{"compound": "ReOsB4", "space_group": "Pmma", "method": "GGA-PBE", "E_form [eV/atom]": -0.35}
{"compound": "Na2FeO3", "space_group": "C2/m, No. 12", "method": "r²SCAN+U", "E_form [eV/atom]": -1.63}